First-principles data

At the r²SCAN level, BaLa₃O₃ in No. 129 shows a volume of 23 A^3/atom.

At the r²SCAN+rVV10 level, Y₂IrSe₅ in No. 8 (spin polarisation off) shows a formation energy from the elements of -1.4 eV/atom.

At the r²SCAN+U+rVV10 level, TiW₂O₇ in No. 44 shows a computed bandgap energy of 0.0 eV.

At the r²SCAN+rVV10 level, CoHf₂Se₆ in No. 162 shows a formation energy from the elements of -1.0 eV/atom.

According to r²SCAN+rVV10, Cu₂HfRuS₅ in No. 5 has a volume of 18 A^3/atom.

According to r²SCAN, ScAu in Pm-3m has a net magnetization of 0.0 μ_B/atom.

At the r²SCAN level, SrSc₂TiS₆ in No. 12 shows a net magnetization of 0.0 μ_B/atom.

According to r²SCAN, BeB₂C₂ in No. 6 has a compression modulus of 181 GPa.

According to r²SCAN+U, NiTiMoO₆ in No. 113 has a density of 5.19 g/cm³ and a ΔE vs. competing phases of 42 meV atom⁻¹.

According to GGA-PBEsol, the (001) facet of CaCoN in No. 131 has a surface formation energy of 1.4 J m-2.

According to r²SCAN, Co₈AlSi₄ in No. 166 has a maximum local magnetic moment of 1.92 μ_B, a μ_0M_s of 0.74 T, a magnitude of the spin polarization at the Fermi level of 40 % and an energetic preference for ferromagnetism over the lowest-lying alternative ordering of 40 meV per magnetic atom.

According to PBEsol+DMFT at 600 K with a fixed double counting, paramagnetic, Fe₃CoBe₁₆Si₄ in No. 215 (double counting: fixed, bands: pbesol, kelvin: 600) has a paramagnetic DMFT band gap of 0.0 eV, a correlation-induced mass enhancement calculated with DMFT of 1.23, a DMFT Sommerfeld coefficient C_el/T per formula unit of 35.6 mJ/(mol K²), a long-lived local magnetic moment (DMFT) of 0.18 μ_B and a highest DMFT-calculated instantaneous local moment along the quantization axis of 1.57 μ_B.

At the HSE level, Be₃SiB₂ in No. 122 shows a computed bandgap energy of 0.5 eV.

At the HSE level, Mg₃VO₄ in No. 13 shows a computed minimum direct band gap of 3.38 eV, a density of 4.13 g/cm³ and a ΔE vs. competing phases of 0 meV atom⁻¹.

At the r²SCAN+rVV10 level, HgBe₃O₄ in No. 121 shows a volume of 9 A^3/atom.

At the r²SCAN+rVV10 level, LaVS₄ in No. 142 shows a volume of 25 A^3/atom.